Relaxed structures from a DFT study of S on P's site at the P core of the 30° Shockley partial in InP (F-43m)

They can include metastable forms and reference structures, such as a clean host or a free molecule. Learned potentials proposed many of the starting structures, and made any amorphous part.

The defect in the dipole's cell (In288P287S, net moment 1 μB), relaxed in r2SCAN:
576
Lattice="22.3452 -20.4671 0.9988 21.172 20.4671 -0.9253 0 0 16.707" pbc="T T T"
P 13.007 9.789 -0.411
In 27.55 7.221 -0.254
P 27.516 9.778 -0.252
In 15.436 10.632 -0.278
In 29.911 10.651 -0.335
P 17.886 6.374 -0.233
P 25.143 6.374 -0.196
In 20.308 7.22 -0.195
P 20.284 9.777 -0.207
In 22.698 10.628 -0.2
P 15.469 13.193 -0.249
P 22.704 13.185 -0.157
In 17.893 14.043 -0.169
In 25.111 14.042 -0.19
In 25.218 3.819 -0.138
P 17.967 16.6 -0.073
P 25.147 16.597 -0.101
In 15.831 0.436 0.017
In 20.391 17.469 -0.049
S 13.441 -0.49 0.077
In 27.999 -2.979 0.231
In 13.528 -3.1 0.303
P 32.977 -3.74 0.367
In 11.176 -6.538 0.495
In 32.951 -6.32 0.481
P 11.184 -4.015 0.513
P 8.741 -7.273 0.632
In 6.365 -2.982 0.759
In 35.418 -2.927 0.85
P 6.447 -0.425 0.926
In 4.1 0.458 1.009
P 42.962 -0.44 1.108
In 40.568 0.424 1.173
P 35.62 -0.395 1.284
P 4.411 3.001 1.252
In 6.863 3.823 1.313
P 6.924 6.384 1.421
In 35.926 3.885 1.522
P 35.97 6.437 1.562
In 9.36 7.203 1.605
P 11.893 2.901 1.688
P 33.521 3.127 1.691
In 31.146 7.287 1.706
P 31.13 9.833 1.736
In 11.796 10.673 1.659
P 9.907 -0.657 1.791
In 14.294 3.823 1.844
P 14.241 6.378 1.755
P 28.762 6.386 1.829
In 16.667 7.225 1.846
P 16.654 9.783 1.821
In 26.31 10.623 1.844
P 19.174 2.972 1.944
In 28.826 3.825 1.888
P 21.521 6.372 1.901
In 23.934 7.22 1.892
P 23.902 9.775 1.885
In 19.075 10.631 1.88
P 19.094 13.189 1.922
P 26.302 13.177 1.885
In 21.509 14.045 1.94
P 31.264 -0.453 1.976
P 26.426 2.969 1.954
In 21.591 3.818 1.962
P 21.57 16.602 2.036
In 23.981 17.471 2.009
P 24.173 -0.443 2.101
In 19.325 0.424 2.111
In 26.575 0.415 2.066
P 16.911 -0.437 2.159
In 12.152 0.4 2.175
P 19.531 -17.482 2.302
In 21.938 -16.62 2.255
P 22.007 -14.062 2.338
In 24.423 -13.211 2.342
In 21.998 -6.395 2.336
P 21.93 -3.839 2.257
In 17.107 -2.991 2.291
In 24.344 -2.994 2.264
In 33.509 0.66 2.333
In 17.2 -13.193 2.4
P 24.447 -10.652 2.371
P 17.202 -10.638 2.427
In 19.611 -9.797 2.376
In 26.868 -9.808 2.414
P 19.586 -7.24 2.356
P 26.858 -7.248 2.381
In 14.749 -6.41 2.449
P 14.71 -3.842 2.416
P 29.234 -3.839 2.352
In 31.654 -2.95 2.391
In 29.28 -6.396 2.456
P 31.729 -10.688 2.555
In 12.374 -9.819 2.569
P 12.354 -7.268 2.613
P 34.165 -7.219 2.597
In 9.947 -3.094 2.555
In 7.529 -6.439 2.732
In 36.599 -6.398 2.827
P 7.548 -3.894 2.804
P 36.66 -3.839 2.921
In 7.838 0.412 2.941
In 39.107 -3.008 3.021
P 2.978 -0.436 3.109
P 39.371 -0.459 3.243
In 0.589 0.435 3.166
In 36.98 0.373 3.354
P 8.12 2.939 3.399
P 37.098 2.958 3.574
In 10.581 3.714 3.725
P 10.588 6.3 3.713
In 34.774 7.267 3.667
In 32.379 3.986 3.807
P 32.344 6.514 3.798
In 12.999 7.213 3.826
P 13.007 9.786 3.766
In 29.924 10.652 3.839
P 17.887 6.375 3.947
In 27.555 7.233 3.919
P 27.523 9.789 3.923
In 15.432 10.637 3.899
P 15.457 13.199 3.928
P 15.528 2.971 3.963
P 30.035 2.967 3.963
In 17.954 3.821 4.022
In 25.216 3.82 4.034
P 25.149 6.377 3.978
In 20.308 7.222 3.985
P 20.286 9.779 3.97
In 22.701 10.632 3.977
P 22.713 13.19 4.019
In 17.882 14.042 4.012
In 25.122 14.048 3.987
In 30.123 0.387 4.104
P 22.811 2.969 4.057
P 17.946 16.599 4.117
P 25.18 16.609 4.075
In 20.366 17.466 4.133
P 27.732 -0.452 4.191
P 20.568 -0.439 4.185
In 15.669 0.43 4.232
In 22.967 0.417 4.175
P 23.132 -17.474 4.342
In 25.552 -16.612 4.345
In 20.722 -2.99 4.338
P 13.246 -0.445 4.342
In 18.317 -16.63 4.399
P 25.63 -14.054 4.436
In 20.797 -13.211 4.432
P 23.21 -7.244 4.432
In 18.38 -6.399 4.446
P 18.32 -3.843 4.374
P 25.565 -3.847 4.372
In 27.985 -2.994 4.414
P 18.389 -14.066 4.475
In 28.055 -13.21 4.498
P 20.814 -10.65 4.463
P 28.092 -10.647 4.514
In 16.001 -9.802 4.527
In 23.229 -9.802 4.455
P 15.977 -7.248 4.518
In 25.63 -6.403 4.458
P 32.991 -3.729 4.541
In 13.469 -2.997 4.488
P 13.601 -10.656 4.625
In 30.52 -9.797 4.623
P 30.535 -7.223 4.563
In 11.12 -6.384 4.69
In 32.954 -6.312 4.655
P 11.069 -3.802 4.727
P 8.732 -7.264 4.808
In 6.421 -3.005 4.931
In 35.458 -2.969 5.021
P 6.675 -0.445 5.072
In 33.593 0.653 5.132
In 4.254 0.432 5.169
P 42.884 -0.442 5.299
In 40.494 0.428 5.377
P 4.438 2.987 5.422
P 35.839 -0.471 5.487
In 6.876 3.826 5.476
P 6.93 6.386 5.588
In 35.952 3.893 5.68
P 35.978 6.442 5.743
In 9.365 7.202 5.773
In 11.795 10.675 5.833
P 11.837 2.885 5.906
P 33.564 3.104 5.864
P 14.229 6.36 5.937
In 31.139 7.294 5.905
P 31.128 9.836 5.919
In 14.269 3.796 6.024
In 28.814 3.829 6.03
P 28.756 6.389 6.002
In 16.657 7.217 6.022
P 16.649 9.777 5.994
In 26.311 10.619 6.021
P 19.193 2.976 6.119
P 26.417 2.969 6.127
In 21.605 3.823 6.139
P 21.528 6.376 6.076
In 23.94 7.221 6.066
P 23.903 9.776 6.062
In 19.072 10.626 6.056
P 19.094 13.184 6.094
P 26.299 13.173 6.067
In 21.509 14.044 6.112
P 31.468 -0.382 6.18
P 21.57 16.602 6.203
In 23.978 17.477 6.173
P 16.98 -0.44 6.266
P 24.146 -0.446 6.287
In 19.371 0.427 6.257
In 26.538 0.415 6.264
In 21.922 -16.616 6.434
P 21.927 -3.84 6.44
In 24.34 -2.996 6.445
P 19.512 -17.48 6.48
P 22 -14.057 6.516
In 24.415 -13.2 6.521
P 24.446 -10.641 6.548
P 19.584 -7.239 6.539
In 21.996 -6.396 6.516
P 14.719 -3.865 6.535
P 29.259 -3.814 6.525
In 17.107 -2.992 6.451
In 12.088 0.399 6.53
In 17.207 -13.191 6.577
P 17.204 -10.637 6.612
In 19.613 -9.795 6.556
In 26.869 -9.797 6.593
P 26.867 -7.236 6.558
In 14.761 -6.42 6.608
In 29.291 -6.377 6.63
In 31.683 -2.906 6.567
P 31.731 -10.689 6.727
In 12.378 -9.838 6.712
P 12.367 -7.291 6.714
P 34.162 -7.218 6.773
In 7.528 -6.455 6.917
In 9.923 -3.108 6.934
In 36.596 -6.401 7.016
P 7.526 -3.909 7.017
P 36.647 -3.844 7.128
In 39.086 -2.993 7.211
P 2.985 -0.429 7.222
In 0.596 0.437 7.296
In 7.664 0.446 7.268
P 39.311 -0.441 7.466
In 36.919 0.453 7.608
P 8.085 2.966 7.588
P 9.926 -0.629 7.741
P 37.098 3.009 7.765
In 34.763 7.273 7.846
In 10.557 3.744 7.927
P 10.575 6.323 7.895
P 13.007 9.792 7.942
In 32.364 3.901 7.956
P 32.352 6.455 7.966
In 12.995 7.22 8.002
In 29.91 10.641 8.02
P 15.558 2.977 8.129
P 29.997 3 8.129
P 17.897 6.39 8.121
In 27.551 7.218 8.1
P 20.287 9.784 8.147
P 27.515 9.774 8.102
In 15.435 10.633 8.076
P 15.468 13.193 8.104
In 30.175 0.452 8.21
P 22.815 2.968 8.238
In 17.972 3.839 8.189
In 25.221 3.819 8.215
P 25.145 6.374 8.157
In 20.317 7.229 8.159
In 22.701 10.63 8.154
P 22.701 13.186 8.197
In 17.892 14.043 8.185
In 25.108 14.036 8.165
P 27.78 -0.435 8.339
P 17.964 16.6 8.282
P 25.131 16.591 8.252
In 20.386 17.47 8.308
P 13.527 -0.486 8.444
P 20.55 -0.434 8.376
In 15.862 0.444 8.364
In 22.951 0.415 8.367
P 23.134 -17.473 8.509
In 25.555 -16.611 8.507
P 25.576 -3.837 8.547
In 20.709 -2.986 8.517
In 18.329 -16.618 8.587
P 25.63 -14.054 8.603
In 20.8 -13.206 8.613
P 20.819 -10.646 8.641
In 23.233 -9.798 8.636
P 23.216 -7.24 8.61
In 18.368 -6.394 8.626
In 25.635 -6.394 8.634
P 18.303 -3.837 8.552
In 13.549 -3.04 8.642
In 27.997 -2.979 8.584
P 18.392 -14.056 8.658
In 28.058 -13.216 8.67
P 28.092 -10.651 8.689
In 15.987 -9.801 8.707
P 15.962 -7.245 8.7
P 30.53 -7.225 8.739
P 32.977 -3.739 8.72
P 13.579 -10.638 8.807
In 30.518 -9.798 8.795
In 11.178 -6.572 8.847
In 32.951 -6.318 8.833
P 11.23 -4.055 8.861
P 8.739 -7.285 8.985
In 6.348 -3.006 9.112
In 35.418 -2.926 9.204
P 6.396 -0.444 9.271
In 4.061 0.47 9.368
P 42.953 -0.44 9.47
In 40.561 0.425 9.53
P 35.62 -0.394 9.638
P 4.406 3.006 9.605
In 6.857 3.835 9.667
P 6.921 6.393 9.774
In 35.926 3.885 9.877
P 35.97 6.436 9.919
P 9.986 -0.634 9.989
P 33.521 3.127 10.046
In 9.356 7.218 9.954
In 11.796 10.678 10.012
P 11.896 2.927 10.051
P 14.247 6.389 10.107
In 31.146 7.285 10.061
P 31.131 9.832 10.092
In 14.304 3.833 10.18
In 28.826 3.825 10.242
P 28.762 6.386 10.184
In 16.672 7.234 10.198
In 23.941 7.226 10.246
P 16.657 9.79 10.175
P 23.907 9.782 10.239
In 19.078 10.636 10.234
In 26.316 10.629 10.197
P 26.31 13.185 10.237
P 31.263 -0.453 10.331
P 19.191 2.979 10.296
P 26.426 2.969 10.309
In 21.603 3.826 10.315
P 21.529 6.38 10.254
P 19.095 13.193 10.276
In 21.51 14.047 10.295
In 12.264 0.413 10.448
In 26.574 0.415 10.422
P 21.568 16.604 10.391
In 23.979 17.471 10.367
P 16.977 -0.43 10.499
P 24.172 -0.441 10.46
In 19.368 0.431 10.465
In 21.934 -16.618 10.61
P 21.93 -3.837 10.612
In 17.109 -2.983 10.641
In 24.344 -2.992 10.619
P 19.527 -17.481 10.657
P 22.005 -14.059 10.693
In 24.421 -13.209 10.698
P 24.446 -10.649 10.726
In 19.611 -9.795 10.732
P 19.585 -7.238 10.712
P 26.857 -7.246 10.735
In 21.997 -6.393 10.691
P 29.233 -3.838 10.706
In 31.653 -2.95 10.745
In 33.508 0.66 10.688
In 17.2 -13.192 10.757
P 17.202 -10.636 10.787
In 26.867 -9.805 10.77
In 14.756 -6.412 10.797
In 29.28 -6.395 10.809
P 14.72 -3.855 10.75
In 9.967 -3.097 10.84
P 31.728 -10.676 10.905
In 12.377 -9.826 10.924
P 34.165 -7.215 10.95
P 12.363 -7.277 10.966
In 7.538 -6.432 11.082
P 7.565 -3.881 11.147
In 36.6 -6.397 11.181
In 7.839 0.429 11.193
P 36.66 -3.838 11.275
In 39.107 -3.008 11.377
P 2.972 -0.437 11.473
In 0.584 0.436 11.527
P 39.369 -0.459 11.601
In 36.979 0.373 11.71
P 8.139 2.937 11.735
P 37.098 2.958 11.93
In 34.774 7.27 12.024
In 10.591 3.756 12.07
P 10.584 6.333 12.062
P 13.009 9.793 12.12
In 32.379 3.987 12.162
P 32.345 6.516 12.153
In 13.003 7.222 12.177
In 29.926 10.662 12.192
P 15.541 2.984 12.303
P 30.035 2.968 12.318
P 17.895 6.384 12.299
P 25.152 6.38 12.333
In 20.314 7.229 12.337
In 27.557 7.238 12.273
P 20.291 9.785 12.323
P 27.526 9.794 12.277
In 15.435 10.642 12.253
In 22.706 10.637 12.331
P 15.459 13.203 12.282
In 25.131 14.055 12.341
P 22.813 2.971 12.414
In 17.965 3.83 12.367
In 25.217 3.823 12.39
P 22.721 13.196 12.372
In 17.885 14.044 12.367
P 25.196 16.616 12.424
P 27.731 -0.452 12.548
In 15.716 0.445 12.541
In 22.97 0.419 12.54
In 30.122 0.388 12.459
P 17.948 16.601 12.472
In 20.369 17.466 12.489
P 13.311 -0.435 12.637
P 20.572 -0.436 12.558
P 23.131 -17.472 12.695
In 25.551 -16.611 12.702
P 18.319 -3.84 12.728
P 25.565 -3.846 12.727
In 20.722 -2.987 12.695
In 18.316 -16.629 12.755
P 18.389 -14.065 12.832
P 25.63 -14.054 12.79
In 20.797 -13.21 12.788
P 20.814 -10.649 12.818
In 23.229 -9.801 12.811
P 23.21 -7.243 12.787
In 18.379 -6.396 12.802
In 25.63 -6.402 12.813
In 13.474 -2.986 12.802
In 27.985 -2.994 12.769
In 28.055 -13.208 12.856
P 28.093 -10.646 12.869
In 15.999 -9.795 12.886
P 15.973 -7.239 12.879
P 30.535 -7.221 12.917
P 32.991 -3.728 12.894
P 13.601 -10.652 12.985
In 30.52 -9.794 12.978
In 11.121 -6.362 13.026
In 32.954 -6.311 13.009
P 11.068 -3.776 13.041
P 8.737 -7.252 13.161
In 6.439 -2.991 13.279
In 35.457 -2.969 13.375
P 6.738 -0.433 13.38
In 4.297 0.428 13.506
In 33.593 0.653 13.486
P 42.886 -0.442 13.659
In 40.496 0.428 13.734
P 35.838 -0.471 13.842
P 4.447 2.984 13.771
In 6.887 3.813 13.824
P 6.935 6.378 13.938
In 35.952 3.894 14.034
P 35.978 6.444 14.099
In 9.365 7.207 14.131
P 11.844 2.928 14.228
P 33.564 3.104 14.218
In 11.796 10.677 14.188
P 14.235 6.366 14.288
In 31.14 7.3 14.259
P 16.653 9.781 14.348
P 31.128 9.845 14.273
In 14.273 3.801 14.358
In 28.814 3.832 14.384
P 21.526 6.375 14.43
P 28.757 6.392 14.356
In 16.66 7.222 14.373
In 23.939 7.223 14.421
P 23.906 9.779 14.416
In 19.075 10.629 14.409
In 26.314 10.627 14.375
P 19.099 13.187 14.448
P 26.308 13.182 14.421
P 31.468 -0.382 14.534
P 19.185 2.974 14.473
P 26.417 2.97 14.482
In 21.6 3.821 14.494
In 21.514 14.047 14.466
In 23.993 17.479 14.525
P 16.946 -0.442 14.627
P 24.146 -0.446 14.65
In 11.843 0.376 14.589
In 19.352 0.425 14.622
In 26.538 0.416 14.622
P 21.581 16.604 14.555
P 19.514 -17.48 14.834
In 21.924 -16.617 14.789
P 21.927 -3.84 14.797
In 17.108 -2.994 14.804
In 24.34 -2.995 14.801
P 22.002 -14.058 14.87
In 17.207 -13.189 14.932
In 24.416 -13.201 14.876
P 24.448 -10.642 14.901
In 19.613 -9.794 14.911
In 26.871 -9.798 14.949
P 19.583 -7.238 14.895
P 26.868 -7.237 14.912
In 21.996 -6.395 14.872
P 14.703 -3.832 14.884
P 29.26 -3.815 14.88
In 31.683 -2.906 14.921
P 17.204 -10.633 14.968
In 14.752 -6.402 14.963
In 29.292 -6.378 14.986
P 31.731 -10.685 15.083
In 12.374 -9.818 15.065
P 12.357 -7.267 15.064
P 34.163 -7.217 15.127
In 9.934 -3.036 15.246
In 7.535 -6.432 15.271
In 36.597 -6.401 15.371
P 7.545 -3.886 15.367
P 36.648 -3.844 15.482
In 39.087 -2.993 15.565
P 3.017 -0.427 15.563
In 0.62 0.435 15.645
In 7.739 0.421 15.607
P 39.311 -0.442 15.821
P 8.091 2.957 15.937
In 36.919 0.453 15.962
P 10.005 -0.607 16.097
P 37.1 3.008 16.118
P 10.579 6.317 16.25
In 34.761 7.28 16.198
In 10.553 3.735 16.26
In 32.365 3.903 16.309
P 32.352 6.458 16.318
In 12.996 7.217 16.353
P 15.523 2.958 16.484
P 29.998 3.001 16.482
In 17.951 3.821 16.543
In 30.177 0.453 16.563
P 22.81 2.967 16.593
P 20.531 -0.436 16.738
P 27.783 -0.435 16.693
In 22.939 0.414 16.724
P 23.142 -17.474 16.861
In 18.33 -16.619 16.94
In 25.565 -16.617 16.86
P 18.298 -3.837 16.907
P 25.578 -3.839 16.901
In 20.707 -2.987 16.871
P 18.394 -14.058 17.01
P 25.635 -14.058 16.955
In 20.801 -13.207 16.966
In 28.064 -13.224 17.022
P 28.094 -10.658 17.042
P 20.82 -10.647 16.994
In 23.234 -9.799 16.989
P 23.218 -7.241 16.963
In 18.366 -6.396 16.98
In 25.636 -6.395 16.988
In 15.984 -9.794 17.06
P 15.954 -7.233 17.053
P 30.531 -7.228 17.094
P 13.575 -10.629 17.158
In 30.519 -9.801 17.153
